First-principles data

BaSi4O9 [P-6c2] was studied in WC (remark: doubtful: it includes the strain energy of another functional's geometry), where its ΔEf equals -2.93 eV/atom. Ac4Se3STe2 [Cm] was studied in DFT-HSE06, where its ΔEf equals -2.20 eV/atom. Within DFT-r2SCAN, AgInSSe [Cc] is found to have a ΔEf of -0.56 eV/atom. LaGe2NbO8 [I-4] was studied in DFT-HSE06, where its ΔEf equals -2.39 eV/atom. NbCoCu4 [F-43m] was studied in DFT-PBEsol, where its ΔEf equals 0.08 eV/atom. Within optB88-vdW, V2Ti4C3 [P31m, trigonal] is found to have a ΔEf of -0.61 eV/atom. Within MACE-MPA-0 (machine-learned potential), CdSb2PbO6 [R3, rhombohedral] is found to have a ΔEf of -1.23 eV/atom. Within DFT (LDA), NiZrSi4 [R-3m, rhombohedral] is found to have a ΔEf of -0.49 eV/atom. Au2SbTe [Amm2, orthorhombic] was studied in DFT-HSE06, where its ΔEf equals 0.02 eV/atom. TaTe2H [R3m, rhombohedral] was studied in MS-PBEl (remark: doubtful: it includes the strain energy of another functional's geometry), where its ΔEf equals -0.38 eV/atom. Rb2KCsBr4F4 [Amm2, orthorhombic] was studied in vdW-DF3-opt1 (remark: doubtful: it includes the strain energy of another functional's geometry), where its ΔEf equals -2.03 eV/atom. AuAgY2 [Fm-3m, cubic] was studied in DFT (LDA), where its ΔEf equals -0.66 eV/atom. Within mBEEF, Zn6CdS7 [R3m, rhombohedral] (remark: doubtful: it includes the strain energy of another functional's geometry) is found to have a ΔEf of -0.85 eV/atom. Experimentally, GaPO4 (trigonal, P3121) has a formation enthalpy of -1413 kJ/mol. Within DFT-r2SCAN, gallium(III) phosphate [I-4, tetragonal] is found to have a ΔEf of -2.31 eV/atom. Zr2VC3 [Immm] was studied in PET-MAD-S 1.6 (machine-learned potential), where its ΔEf equals -0.79 eV/atom. Within DFT-PBEsol, Ga2In2BN5 [R3m, rhombohedral] is found to have a ΔEf of -0.13 eV/atom. Within PET-MAD-S 1.6 (machine-learned potential), KLaTe2 [R-3m] is found to have a ΔEf of -1.80 eV/atom. Al3PtLa2CaGe2 [Amm2, orthorhombic] was studied in DFT-PBEsol, where its ΔEf equals -0.82 eV/atom. Pd2MgBa [R-3m, rhombohedral] was studied in r2SCAN+rVV10+SOC, where its ΔEf equals -0.55 eV/atom. Within LAK, Ga3InP2As2 [Pm, monoclinic] (remark: doubtful: it includes the strain energy of another functional's geometry) is found to have a ΔEf of -0.45 eV/atom. SnAu3NaTe4 [P-43m, cubic] was studied in SevenNet-l3i5 (machine-learned potential), where its ΔEf equals -0.14 eV/atom. Within r2SCAN+D3(BJ), Zn8Se5Te3 [P3m1, trigonal] (remark: doubtful: it includes the strain energy of another functional's geometry) is found to have a ΔEf of -0.68 eV/atom. RhPt5 [C2/m] was studied in optPBE-vdW, where its ΔEf equals 0.00 eV/atom. Within DFT (LDA), Al2GaScN4 [Pm, monoclinic] (remark: doubtful: it includes the strain energy of another functional's geometry) is found to have a ΔEf of -1.46 eV/atom. TiSi2C3 [P3m1] was studied in DFT (LDA) (remark: doubtful: it includes the strain energy of another functional's geometry), where its ΔEf equals -0.15 eV/atom. Sr2N2H [C2/c] was studied in rVV10 (remark: doubtful: it includes the strain energy of another functional's geometry), where its ΔEf equals -0.65 eV/atom. GaCuPd4As [P4/mmm, tetragonal] was studied in optB88-vdW (remark: doubtful: it includes the strain energy of another functional's geometry), where its ΔEf equals -0.36 eV/atom. Within DFT (LDA), CSi13 [R3m, rhombohedral] (remark: doubtful: it includes the strain energy of another functional's geometry) is found to have a ΔEf of 0.16 eV/atom. Within DFT (LDA), Bi2Sn2STe4 [P-3m1, trigonal] (remark: doubtful: it includes the strain energy of another functional's geometry) is found to have a ΔEf of -0.27 eV/atom. Hg3MgTeSe3 [Cm, monoclinic] was studied in DFT-PBEsol, where its ΔEf equals -0.41 eV/atom. ZnNaP [P-6m2, hexagonal] was studied in DFT-PBEsol, where its ΔEf equals -0.38 eV/atom. Within r2SCAN+rVV10, Ru2CoCu [R-3m] (remark: doubtful: it includes the strain energy of another functional's geometry) is found to have a ΔEf of 0.25 eV/atom.